In6P5Sb (Pm), Pb substitutional on In (site 6 of 6), 1/12 substitution | PET-MAD-S 1.6 (machine-learned potential) | substitution energy: 1.36 eV
MnSe (manganese selenide) (Fm-3m), (001) face, 10.5 Å thick film | MACE-MPA-0 (machine-learned potential) (remark: not the ground state) | surface energy: 0.22 J/m²